DFT results

Q: What does RPBE on r2SCAN+rVV10 geometries give for a shorted capacitor of wurtzite Al0.67Sc0.33N (0001) between W(110) electrodes (10 cation planes thick, ordered alloy with zigzag chains of the rarer cation, bcc W strained to fit the film, abrupt single-domain model) (remark: not checked against measurements)?
A: The out-of-plane electric field in the film (negative if it opposes the polarization) is 2.2 MV/cm.

Q: What does r2SCAN ΔSCF on r2SCAN+rVV10 geometries give for an N atom (bonded to 2 C and Hf, and to Si of the surface) of intact adsorbed Hf(NEt2)4 on amorphous SiO2 with 4.1 F per nm² (coverage 0.69 per nm²) (remark: not checked against measurements; one small patch, and a learned potential made the glass; the surface is metastable, as it has a lower form)?
A: The core-level N 1s binding-energy shift (relative to N bonded to 2 C and Hf in gaseous Hf(NEt2)4) is 2.18 eV, the initial-state part of the N 1s shift (relative to N bonded to 2 C and Hf in gaseous Hf(NEt2)4) is 2.68 eV and the final-state (screening) part of the N 1s shift (relative to N bonded to 2 C and Hf in gaseous Hf(NEt2)4) is -0.50 eV.

Task: estimate the HSE06 on r2SCAN geometries result for one La interstitial in organosilicate glass (SiCOH) with one CH3 per Si (charge +1, mean over cells) (remark: not checked against measurements; the glass is a bond-switching model; a saddle is unconfirmed; a lower path may be missing; charge or spin leaves the guest in some cells).
Answer: barrier to migrate 10 Å from its lowest site 3.43 eV

Q: What does DFT-LDA give for (Ca, Zr) co-doped layered hexagonal AlN with 16.7% Ca and 16.7% Zr on the cation sites, layers held flat (clamped to the wurtzite phase's (0001) plane at +1% biaxial strain, one quasi-random Al32Ca8Zr8N48 cell) (remark: not checked against measurements)?
A: The lattice constant a is 3.318 Å and the lattice constant c is 4.533 Å.